compound  case  functional  remark  result
amorphous InGaZnO4  O atom (bonded to 2 In and 1 Ga; 3.17 Å from the defect) at interstitial H (charge +1; as a hydroxyl; nearest metals Zn at 2.5 Å, Ga at 2.5 Å, In at 2.6 Å, In at 3.4 Å and In at 3.4 Å)  HSE06 on r2SCAN geometries  such values missed their lab check; a learned potential made the glass  ¹⁷O QCC (C_Q) 6.06 MHz
a-In–Ga–Zn–O with cation ratio In:Ga:Zn = 1:1:2  O atom (bonded to 1 In, 1 Ga and 2 Zn; to 1 In, 1 Ga and 1 Zn without the defect; 3.95 Å from the defect) at an O vacancy holding one H (charge +1; as H on metal; the missing O was bonded to 2 In and 2 Zn; nearest metals In at 1.9 Å, Zn at 2.5 Å, In at 2.6 Å, Zn at 3.0 Å and Zn at 3.4 Å)  r2SCAN  such values missed their lab check; a learned potential made the glass  ¹⁷O QCC (C_Q) -2.76 MHz; asymmetry parameter of the nuclear quadrupole interaction 0.30